W<sub>4</sub>SbAs<sub>2</sub>Se<sub>8</sub> [P-1] | r2SCAN+D4 | magnetic moment 0.00 μB/atom
Ga2GeO5 [P2/m] | r2SCAN meta-GGA | magnetic moment 0.00 μB/atom
In<sub>3</sub>SeS<sub>4</sub> [Cm] | r2SCAN+rVV10 | magnetic moment 0.00 μB/atom
W<sub>6</sub>ThLa<sub>3</sub>O<sub>24</sub> [P1] | HSE06 hybrid DFT | magnetic moment 0.03 μB/atom